With DFT (r2SCAN), we obtain for the hexagonal Pd₂HfGa (0001) surface (space group P6₃/mmc) a surface energy σ of 1.86 J m⁻².
With r2SCAN+rVV10, we obtain for the triclinic Ba₃Te₄O₁₁ (101̄) surface (space group P1̄) a surface energy σ of 0.50 J m⁻².
With DFT (r2SCAN), we obtain for the triclinic NaLiAs₂S₄ (001) surface (space group P1) (remark: may be polar) a surface energy σ of 0.22 J m⁻².
Calculations on the (0001) surface of CuNb2CS2 (space group P3m1) with DFT (PBEsol) yield a surface energy σ of 0.73 J m⁻².
Calculations on the monoclinic NaSbI₄ (100) surface (space group P2/c) with r2SCAN+rVV10 yield a surface energy σ of 0.09 J m⁻².
Calculations on the monoclinic Sr₂PdAl₂ (110) surface (space group C2/c) with DFT (r2SCAN) yield a surface energy σ of 0.65 J m⁻².
Calculations on the tetragonal Ag₂InGaS₄ (101) surface (space group I4̄) with DFT (r2SCAN) yield a surface energy σ of 0.44 J m⁻².
With DFT (r2SCAN), we obtain for the orthorhombic Zr₄BN (211) surface (space group Imma) a surface energy σ of 2.02 J m⁻².
Calculations on the (02-21) surface of Mg2RhCu3 (space group R-3m) with r2SCAN+rVV10 yield a surface energy σ of 1.69 J m⁻².
Calculations on the tetragonal PrRh₂Ge₂ (001) surface (space group I4/mmm) with DFT (r2SCAN) yield a surface energy σ of 1.23 J m⁻².
Calculations on the tetragonal SrIrGe₃ (103) surface (space group I4mm) with DFT (r2SCAN) yield a surface energy σ of 1.08 J m⁻².
With r2SCAN+rVV10, we obtain for the orthorhombic Y₃SiN₂ (011) surface (space group Pmmn) a surface energy σ of 1.36 J m⁻².
With r2SCAN+rVV10, we obtain for the chalcopyrite BeGeAs₂ (112) surface (remark: may be polar) a surface energy σ of 1.21 J m⁻².
With DFT (r2SCAN), we obtain for the (331) surface of Ru2VGe (space group Fm-3m) a surface energy σ of 2.08 J m⁻².
Calculations on the orthorhombic ZnAl₂GeN₄ (210) surface (space group Pmn2₁) with r2SCAN+rVV10 yield a surface energy σ of 2.35 J m⁻².
With DFT (r2SCAN), we obtain for the (100) surface of CuCdAlS3 (space group C2221) a surface energy σ of 0.51 J m⁻².
With r2SCAN+rVV10, we obtain for the monoclinic Sc₅GeTe₅ (001) surface (space group C2/m) a surface energy σ of 0.68 J m⁻².
Calculations on the tetragonal TiSn₂O₆ (110) surface (space group P4₂/mnm) with DFT (r2SCAN) yield a surface energy σ of 1.04 J m⁻².
With r2SCAN+rVV10, we obtain for the (10-10) surface of Zn3In2Se6 (space group R3) a surface energy σ of 0.59 J m⁻².
Calculations on the tetragonal LiHf₄N₅ (001) surface (space group I4/m) with r2SCAN+rVV10 yield a surface energy σ of 1.76 J m⁻².
Calculations on the (112) surface of ZrPtSi (space group Pnma) with DFT (r2SCAN) yield a surface energy σ of 2.03 J m⁻².
Calculations on the (100) surface of Sc3CoGe2 (space group Pnma) with DFT (r2SCAN) yield a surface energy σ of 1.49 J m⁻².
With DFT (r2SCAN), we obtain for the (100) surface of Zr2Ti3Si4 (space group P21/c) a surface energy σ of 2.03 J m⁻².
With r2SCAN+rVV10, we obtain for the monoclinic Pb₂Te₃ (100) surface (space group C2/c) a surface energy σ of 0.40 J m⁻².